At the r2SCAN+rVV10 level, the reaction Hthd → thd* + H* (by O-H scission; Hthd = 2,2,6,6-tetramethyl-3,5-heptanedione (enol)) on bare Cu(111) surface (supercell area of 1.48 nm²) shows a O-H distance at the transition state (a bond that the reaction breaks) of 1.37 Å, a lower bound on the transition state's imaginary frequency of 1246 cm-1 and a zero-point correction to the transition-state energy (relative to the separated reactants) of -0.27 eV. According to r2SCAN+rVV10 with HSE06 band edges, a Si interstitial defect in indium phosphide (InP) (remark: a lower state may be missing; the guest may have taken a host atom's site) has a lowest stable charge of 0.00 e. According to rev-vdW-DF2, the surface reaction CH3NH(a) → CH3N(a) + H(a) on the Si termination of hexagonal MoSi2(10-11) (remark: not checked against measurements) has a reaction energy (each species adsorbed separately) of 0.06 eV. At the HSE06 on r2SCAN geometries level, an In atom (with a share of the trapped electrons; neighbours O at 2.04, 2.12 and 2.17 Å; nearest metal In at 2.77 Å; 2.07 Å from the defect) at an O vacancy (charge 0; the missing O was bonded to 2 In and 1 Zn; nearest metals In at 2.1 Å, In at 2.2 Å, Zn at 2.5 Å, Zn at 2.8 Å and Zn at 3.6 Å) in InGaZnO4 (amorphous, low density, 4.75 g/cm³) (remark: such values missed their lab check, which had only other elements; a learned potential made the glass) shows a quadrupole coupling C_Q of ¹¹⁵In of -325 MHz and a field-gradient asymmetry η of 0.20. According to transition-state theory on optB88-vdW//r2SCAN+rVV10 (no better than guessing on published processes), the initial uptake of RuO4 after the inhibitor 1,3-dimethylimidazol-2-ylidene (100 Pa; a layer with a one-molecule gap in each cell wherever it stays, which leaves SiO2 with none) on clean TiN(100) vs. a-SiO2 with 4.1 OH/nm² (p_precursor = 10 Pa) (remark: r2SCAN+rVV10 missed its lab check on sticking probabilities; first steps on ideal surfaces, not a film's selectivity; one patch of a glass that a learned potential made; the limits are for a further step that takes 1 s or no time; the slab has a lower form; this approach missed its lab check on selectivity; uptake on SiO2 may be too high; uptake on TiN(100) may be too high) has a lower limit of log10 of the uptake rate on TiN(100) over that on SiO2 (150 °C) of 10.1, a lower limit of log10 of the uptake rate on TiN(100) over that on SiO2 (250 °C) of 9.0, a lower limit of log10 of the uptake rate on TiN(100) over that on SiO2 (350 °C) of 8.2, a upper limit of log10 of the uptake rate on TiN(100) over that on SiO2 (150 °C) of 22.2, a upper limit of log10 of the uptake rate on TiN(100) over that on SiO2 (250 °C) of 21.1 and a upper limit of log10 of the uptake rate on TiN(100) over that on SiO2 (350 °C) of 20.3. At the HSE06 on r2SCAN geometries level, an O atom (bonded to 1 In and 2 Ga; 3.88 Å from the defect) at interstitial H (charge -1; as a hydroxyl; nearest metals Ga at 2.5 Å, In at 2.6 Å, Ga at 2.7 Å, Ga at 3.0 Å and Ga at 3.1 Å) in amorphous In-Ga oxide (In:Ga = 1:5) (remark: such values missed their lab check; a learned potential made the glass; metals trap two of the electrons, and in HSE06 such forms are almost never as stable as charge +1) shows a quadrupole coupling C_Q of ¹⁷O of 6.39 MHz. According to r2SCAN on r2SCAN+rVV10 geometries, reacted SiH(NMe2)3 (split into C6H18N3Si (on Al and Ni) and H (on Ni)) on clean NiAl(110) (coverage 1.08 × 10¹⁴ cm⁻²) (remark: other products may be lower) has a work function with the adsorbate of 3.09 eV. According to HSE06 (partly with r2SCAN force constants) + T-matrix and Boltzmann transport, an Al substitutional in carbon (C) (Fd-3m) (q = -1, defect density 1×10²⁰ cm⁻³, without phonon-carrier scattering) (remark: the same calculation in r2SCAN missed its lab check on dopants that give free carriers) has a reduction of the lattice thermal conductivity at 300 K of 67 % and an added thermal resistivity at 300 K of 0.77 m K/kW. At the ωB97M-V/SMD//B3LYP-D4 level, the oxidation of the Si-Si bond in the silicon cluster model SiH2F-SiH3 by H2O2 in aqueous solution (multistep oxidation in 1 M etchant with 3 extra explicit solvent waters) (remark: this method missed its lab check) shows an electronic energy of the reactant complex relative to the separated reactants of -27.6 kJ/mol, an electronic energy of the first transition state relative to the separated reactants (Si-O forms and 2 H transfers) of 1.9 kJ/mol, an electronic energy of the intermediate relative to the separated reactants (adduct) of -7.2 kJ/mol, an electronic energy of the second transition state relative to the separated reactants (2 Si-O bonds form, Si-Si breaks, O-O breaks and 2 H transfers) of 44.2 kJ/mol and an electronic energy of the product complex relative to the separated reactants of -568.0 kJ/mol. At the DFT (PBEsol) level, the band of the Hf-O stretch of OH bonded to Hf (mixed with the torsion of OH bonded to Hf; one mode per cell) at the reacting site before the step O-H* + SiMe3Cl → O-SiMe3* + HCl on hydroxylated (-111) surface of monoclinic HfO2 with 2.3 terminal OH/nm² and 2.3 bridging OH/nm² (simulation cell of 1.3 nm²) shows a mean length of the stretching bonds of 2.049 Å. According to r2SCAN-D4/SMD//B3LYP-D4, the breaking of the Si-N bond by HF2⁻(aq) in SiN_x modeled as the cluster Si(NH2)(OH)2-N(SiH3)2 (3 extra explicit H2O, [etchant] = 1 M, associative pathway) (remark: this method missed its lab check; the change with temperature is unreliable; probably overstates the barrier, as another protonated group would leave first; ωB97M-V's Si-N barriers are far below those from measured etch rates) has a log10 of the Eyring rate per bond in s⁻¹ (80 °C, 1 mol/L of etchant) of 4.8. According to r2SCAN-D4//ωB97X-D3(BJ), the gas-phase dissociation MnCl3 → MnCl2 + Cl (remark: not checked against measurements) has a bond dissociation energy at 0 K of 2.23 eV.